Computed values

Q: What does HSE06 give for Fe6In2N in P4/mmm (remark: doubtful: the cells may be in different spin or electronic states, so their differences needn't come from the stated change)?
A: The net magnetic moment is 1.7 μB per atom.

Q: What does r2SCAN give for Ni2SnSb in P-6m2 (+2.25% biaxial strain in the (11-20) plane)?
A: The density of states within about 0.2 eV of the Fermi level is 0.499 states/eV per atom, the mean Fermi velocity is 6.434 10⁵ m/s, the energy relative to the unstrained cell is 9.097 meV/atom and the mean in-plane stress, positive in tension is 3.717 GPa.

Q: What does r2SCAN give for monoclinic Sc3As2Se in C2/c, monoclinic?
A: The formation energy is -1.7 eV per atom.

Task: estimate the r2SCAN result for orthorhombic Mn2CoPt in Cmmm, orthorhombic (with the lattice vectors of Mn2CoNi) (remark: doubtful).
Answer: largest spin moment on one atom 3.239 μB

Task: estimate the PBEsol result for monoclinic Co3Ni3Ge2Si4 in Pm, monoclinic (P = 16 GPa).
Answer: volume 11 Å³ per atom

Task: estimate the SCAN result for trigonal BaCrPO6 in P312, trigonal (remark: doubtful: it includes the strain energy of another functional's geometry).
Answer: formation energy -2.4 eV per atom

Task: estimate the TPSS result for orthorhombic Ca2SrCuO4 in Cmmm, orthorhombic (with the lattice vectors of Ca2CdCuO4).
Answer: density of states within about 0.2 eV of the Fermi level 0.153 states/eV per atom

Q: What does PBEsol give for orthorhombic FePt6Pd in Pmm2, orthorhombic (with the lattice vectors of FeCo6Pd)?
A: The density of states within about 0.2 eV of the Fermi level is 1.094 states/eV per atom, the spin polarisation near the Fermi level is -2.05 % and the largest spin moment on one atom is 2.590 μB.

Q: What does PBEsol give for tetragonal MgAg2HfSe4 in I-4, tetragonal?
A: The elastic Debye temperature is 146.9 K.

Q: What does r2SCAN give for modified spinel Mg2SiO4 (P = 20 GPa)?
A: The theoretical smallest direct gap is 6.232 eV.
As measured, Mg2SiO4 (forsterite, Pnma) at ambient pressure has an optical gap of 7.5 eV (single crystal, onset of absorption, possibly excitonic, band gap may be higher, optical transmission).

Task: estimate the PBEsol result for orthorhombic La3CeCu2O8 in Amm2, orthorhombic (P = 2 GPa).
Answer: lattice constant a 5.587 Å, lattice constant b 5.591 Å, lattice constant c 12.04 Å, density 7.173 g/cm³, mean distance to the nearest neighbour 2.161 Å and shortest distance from Ce to its first shell of neighbours 2.251 Å

Q: What does r2SCAN+D3(BJ) give for fluorite-type PbO2 (remark: doubtful: it includes the strain energy of another functional's geometry)?
A: The formation energy is -0.9 eV per atom.
Experiment gives PbO2 (plattnerite, P42/mnm) a formation enthalpy of -277.4 kJ/mol (298.15 K).